Calculated properties

Within r2SCAN+rVV10//rev-vdW-DF2, COOH on the (10-15) face of ruthenium precovered by N,N′-dimethylacetamidinate at 2.4 per nm² (1.69 nm² cell, Me-amd: N,N'-dimethylacetamidinate) (remark: the same calculation in rev-vdW-DF2 missed its lab check on clean surfaces) is found to have a formation energy (against H2O(g), CH4(g) and H2(g)) of 0.81 eV.

Within HISS, chlorine interstitial defect in amorphous In-Ga-Zn oxide of metal composition In:Ga:Zn = 4:1:1 (mean across sites, EF at CBM, reservoir ½Cl2) (remark: a learned potential made the glass; not checked against measurements) is found to have a formation energy (charge -1) of -1.20 eV.

Al(iPr-amd) adsorbed on Al/Cu-terminated θ-CuAl2(101) (iPr-amd: N,N'-diisopropylacetamidinate) was studied in r2SCAN+rVV10//rev-vdW-DF2 (remark: the same calculation in rev-vdW-DF2 missed its lab check), where its formation energy (against Al(s), CH4(g), NH3(g) and H2(g)) equals 5.82 eV.

Within optB88-vdW//rev-vdW-DF2, CH3O on Cp-precovered Mo(321) (2.4 Cp/nm²) (cell cross-section 1.67 nm^2) (remark: the same calculation in rev-vdW-DF2 missed its lab check on clean surfaces; the layer has a lower arrangement that the search missed) is found to have a formation energy (against CH4(g), H2O(g) and H2(g)) of -0.58 eV.

Within DFT-r2SCAN, interstitial-type O defect near the boundary of non-crystalline HfO2 on non-crystalline SiO2 (host a-SiO2, depth from interface 1: 4.0 Å, bonded neighbors: 2 O at q = +2, 3 Hf at q = -2, Fermi level: VBM of a-HfO2, reservoir: O2 molecules) (remark: one site in one model; its depth differs with its charge; not checked against measurements) is found to have a formation energy (charge +2) of 1.09 eV and a formation energy (charge +1) of 1.07 eV.

the CCCHCHCHCH ring adsorbed on Si/Ti-terminated Ti5Si3(0001) was studied in r2SCAN+rVV10//rev-vdW-DF2 (remark: the same calculation in rev-vdW-DF2 missed its lab check; run without spin, with rev-vdW-DF2's change with spin added; the program warned about an electronic state), where its formation energy (against CH4(g) and H2(g)) equals 5.70 eV.

Within HSE06 (relaxed in HSE06), substitutional F on the O site in amorphous In-Zn-O (In:Zn = 2:1) (site: O, original coordination: 2 Zn (1.89, 1.98 Å) + 2 In (2.15, 2.18 Å), Fermi level: CBM, reference states: ½F2 and ½O2) (remark: a learned potential made the glass; not checked against measurements; one site in one model; includes a lasting rearrangement of the glass) is found to have a formation energy (charge +1) of -1.45 eV.

Within DD-PBE0, an O vacancy holding one H in amorphous In-Si-Zn oxide (In:Si:Zn = 3:1:2) (mean over sites, Fermi level at the conduction band minimum, against ½O2 and ½H2) (remark: a learned potential made the glass; not checked against measurements) is found to have a formation energy (charge +1) of 3.40 eV.

SiH3SiH2 adsorbed on silicon-terminated IrSi(011) (lattice axes b < a < c) with a precoverage of 5.1 F per nm² (cell cross-section 1.57 nm^2) was studied in r2SCAN+rVV10//rev-vdW-DF2 (remark: the same calculation in rev-vdW-DF2 missed its lab check on clean surfaces; a bond is so stretched that an adsorbate may be little more than its pieces), where its formation energy (against SiH4(g) and H2(g)) equals -2.30 eV.

Within HISS, interstitial H near the interface of amorphous La2O3 on amorphous SiO2 (1.6 Å into the amorphous La2O3 from interface 2, bonded to 1 La + 1 O at charge +1, bonded to 4 La at charge -1, Fermi level at the VBM of amorphous La2O3, against H2 molecules) (remark: one site in one model; not checked against measurements) is found to have a formation energy (charge +1) of -3.94 eV.

Within optB88-vdW//rev-vdW-DF2, AlCp adsorbed on Al-terminated Ni2Al3(10-11) (remark: the same calculation in rev-vdW-DF2 missed its lab check) is found to have a formation energy (against AlCp(g)) of -1.69 eV and a formation energy (against Al(s), CH4(g) and H2(g)) of 4.90 eV.

N on Si's site near the interface of pseudomorphic Si0.75Ge0.25 on Si(001) (0.3 Å into the Si0.75Ge0.25 from interface 1, at a site bonded to 1 Ge + 3 Si, Fermi level at the VBM of Si0.75Ge0.25, against N2 molecules and Si) was studied in DFT-r2SCAN (remark: one site in one model; not checked against measurements), where its formation energy (charge +1) equals 1.42 eV, its formation energy (charge 0) equals 1.25 eV and its formation energy (charge -1) equals 1.59 eV.

chlorine interstitial defect in amorphous In-Ga-Zn oxide of metal composition In:Ga:Zn = 1:1:2 (at a site where it rests at charge -1 as a chloride ion, with Cl bonded to Zn at 2.42 Å, Ga at 2.54 Å, Zn at 2.61 Å, Fermi level at the conduction band minimum, against ½Cl2) was studied in HSE06 (relaxed in HSE06) (remark: a learned potential made the glass; not checked against measurements; one site in one model; includes a lasting rearrangement of the glass), where its formation energy (charge -1) equals -0.70 eV.

Ga vacancy near the pseudomorphic Al0.5Ga0.5N/GaN(0001) interface (Ga-polar (0001) GaN/Al0.5Ga0.5N interface 1, 6.2 Å deep in GaN, 4 N neighbours, EF = E_VBM(GaN), referenced to α-Ga) was studied in DFT-r2SCAN (remark: one site in one model; the defect moves or rebonds away from this site; not checked against measurements), where its formation energy (charge +4) equals 7.51 eV, its formation energy (charge +3) equals 7.11 eV and its formation energy (charge +2) equals 7.44 eV.

Within DFT-r2SCAN, interstitial O near the interface of Al2O3 on cation-terminated In0.5Ga0.5As(001) (0.7 Å into the In0.5Ga0.5As from interface 2, the lower cation-terminated (001) face of In0.5Ga0.5As against Al2O3, bonded to 1 As + 1 In at charge +2, bonded to 1 Al + 1 Ga + 1 In at charge -2, Fermi level at the VBM of In0.5Ga0.5As, against O2 molecules) (remark: one site in one model; not checked against measurements) is found to have a formation energy (charge +1) of -0.76 eV and a formation energy (charge 0) of -1.32 eV.

Within r2SCAN+rVV10//rev-vdW-DF2, adsorbed OCHC(C)CHO on Ir(100) (remark: the same calculation in rev-vdW-DF2 missed its lab check) is found to have a formation energy (against CH4(g), H2O(g) and H2(g)) of 5.03 eV.

the oxygen vacancy near the interface between Al2O3 and Ga-terminated GaAs(001) (0.1 Å into the amorphous Al2O3 from interface 2, the lower cation-terminated (001) face of GaAs against Al2O3, at a site bonded to 1 Al + 2 Ga, Fermi level at the VBM of GaAs, against O2 molecules) was studied in DFT-HSE06 (remark: one site in one model; a lower structure may be missing; not checked against measurements), where its formation energy (charge +2) equals 3.68 eV.

interstitial-type Zn defect near the boundary of non-crystalline HfO2 on non-crystalline InGaZn4O7 (5.9 Å into the amorphous HfO2 from interface 1, bonded to 5 O at charge +2, Fermi level at the VBM of amorphous InGaZn4O7, against hcp Zn) was studied in HISS (remark: one site in one model; includes a wider rearrangement of the stack; not converged with the cell's size; a hybrid's energy for a metal is a doubtful reference; not checked against measurements), where its formation energy (charge +2) equals -6.21 eV.

Within DFT-HSE06, substitutional F on the O site in amorphous Ga-Zn-O (Ga:Zn = 2:1) (avg. of 6 sites, 1 Ga + 1 Zn around the defect anion, EF = E_CBM, vs. ½F2 and ½O2) (remark: a learned potential made the glass; not checked against measurements) is found to have a formation energy (charge +1) of -0.35 eV.

Within HISS, silicon substituting for hafnium near the interface of amorphous HfO2 on amorphous In3GaZn2O8 (2.5 Å into the amorphous HfO2 from interface 1, at a site bonded to 8 O, Fermi level at the VBM of amorphous In3GaZn2O8, against Si and hcp Hf) (remark: one site in one model; a hybrid's energy for a metal is a doubtful reference; not checked against measurements) is found to have a formation energy (charge +2) of 0.56 eV and a formation energy (charge +1) of 2.53 eV.

Within optB88-vdW//rev-vdW-DF2, SiHI2 adsorbed on Si-terminated NbSi2(10-12) precovered with 13.7 Si per nm² (1.53 nm² cell) (remark: the same calculation in rev-vdW-DF2 missed its lab check on clean surfaces; the layer has a lower arrangement that the search missed) is found to have a formation energy (against HI(g), SiH4(g) and H2(g)) of -2.57 eV.

Within RPBE//rev-vdW-DF2, NH adsorbed on Rh(100) (remark: the same calculation in rev-vdW-DF2 missed its lab check) is found to have a formation energy (against NH3(g) and H2(g)) of 0.10 eV.

Within optB88-vdW//rev-vdW-DF2, SiH3SiH2SiH2 on the Ni-precovered (7.8 atoms nm⁻²), Ni/Si-terminated NiSi(111) surface (cell cross-section 1.16 nm^2) (remark: the same calculation in rev-vdW-DF2 missed its lab check on clean surfaces; an adsorbate has partly split; an adsorbed state may be short-lived) is found to have a formation energy (against SiH4(g) and H2(g)) of -3.57 eV and a change in adsorption energy from the clean surface (positive if weaker) of -2.57 eV.

Within DFT-HSE06, a vacant Si site near the interface between a pseudomorphic Si0.5Ge0.5 layer and its Si(001) substrate (7.5 Å into the Si from interface 1, at a site bonded to 4 Si, Fermi level at the VBM of Si0.5Ge0.5, against Si) (remark: one site in one model; not checked against measurements) is found to have a formation energy (charge +2) of 4.96 eV, a formation energy (charge +1) of 4.55 eV, a formation energy (charge 0) of 4.19 eV, a formation energy (charge -1) of 4.41 eV and a formation energy (charge -2) of 4.77 eV.

Within DFT-HSE06, a Si vacancy defect near the (001) Si/HfO2 interface (0.3 Å into the Si from interface 2, the lower (001) face of Si against HfO2, at a site bonded to 2 O + 2 Si, Fermi level at the VBM of Si, against Si) (remark: one site in one model; includes a wider rearrangement of the stack; not converged with the cell's size; not checked against measurements) is found to have a formation energy (charge -2) of 3.84 eV.

Within DFT-HSE06, substitutional F on the O site in amorphous Ga-Zn-O (Ga:Zn = 1:1) (site: O, original coordination: 2 Ga (1.92, 1.96 Å) + 2 Zn (2.00, 2.21 Å), Fermi level: CBM, reference states: ½F2 and ½O2) (remark: a learned potential made the glass; not checked against measurements; one site in one model) is found to have a formation energy (charge -1) of 0.39 eV.

Zr(C2H5)Br3 adsorbed on Al-terminated D023-ZrAl3(110) was studied in rev-vdW-DF2 (remark: this method missed its lab check), where its formation energy (against Zr(s), HBr(g), CH4(g) and H2(g)) equals -5.24 eV.

Within DFT-HSE06, missing O atom near the interface of amorphous ZrO2 with amorphous Al2O3 (with the Fermi level at the a-ZrO2 VBM and O2 molecules as reference state, 0.0 Å into a-Al2O3 from interface 1, bonds to 2 aluminum and 1 zirconium) (remark: one site in one model; not converged with the cell's size; an unsure charge correction; not checked against measurements) is found to have a formation energy (charge +1) of 1.33 eV.

Within DFT-HSE06, hafnium substituting for indium near the interface of amorphous HfO2 on amorphous In2O3 (1.2 Å into the amorphous In2O3 from interface 1, at a site bonded to 5 O, Fermi level at the VBM of amorphous In2O3, against hcp Hf and tetragonal In) (remark: one site in one model; a hybrid's energy for a metal is a doubtful reference; not checked against measurements) is found to have a formation energy (charge +1) of -7.88 eV.

CH3C(CH2)(CH3)N adsorbed on Si-terminated TaSi2(10-12) precovered with 15.7 Si per nm² (1.53 nm² cell) was studied in optB88-vdW//rev-vdW-DF2 (remark: the same calculation in rev-vdW-DF2 missed its lab check on clean surfaces; the layer rearranges into a lower form than its reference; the layer has a lower arrangement that the search missed; the layer is metastable), where its formation energy (against CH4(g), NH3(g) and H2(g)) equals 1.38 eV.

the SiF3/WSi2(112) adsorption system (tetragonal phase, Si-terminated, 14.5 Si/nm² preadsorbed) (cell cross-section 1.24 nm^2) was studied in rev-vdW-DF2 (remark: this method missed its lab check on clean surfaces; an adsorbed state may be short-lived; the search may have missed a lower arrangement of the layer), where its formation energy (against HF(g), SiH4(g) and H2(g)) equals -4.67 eV and its change in adsorption energy from the clean surface (positive if weaker) equals -0.02 eV.

Within r2SCAN+rVV10//rev-vdW-DF2, atomic C on Si-terminated NiSi2(111) with 15.6 Si per nm² preadsorbed (cell cross-section 1.15 nm^2) (remark: the same calculation in rev-vdW-DF2 missed its lab check on clean surfaces; the surface itself rearranges; an adsorbed state may be short-lived) is found to have a formation energy (against CH4(g) and H2(g)) of 3.26 eV and a change in adsorption energy from the clean surface (positive if weaker) of -0.43 eV.